Calculated properties

* KRhSe2 [R-3m, no. 166]: MACE-MPA-0 (machine-learned potential) elastic constant C44 22.87 GPa, Poisson's ratio ν_H in the Hill approximation 0.287, polycrystalline longitudinal sound velocity 4.060 km s⁻¹, polycrystalline transverse sound velocity 2.219 km s⁻¹, Debye temperature derived from elastic moduli 256.4 K
* β-Si3N4 [P63/m], +2% uniaxial strain along [0001]: DFT-HSE06 computed E_gap 5.34 eV; vs measured: unstrained Si3N4 (amorphous): band gap = 5.0 eV (approximate value)
* WRu3 [Pmmn]: DFT-PBEsol bulk resistivity at room temperature 24.1 μΩ·cm
* La2Rh4Zn5In [Cmmm, no. 65]: DFT-r2SCAN formation energy -0.56 eV/atom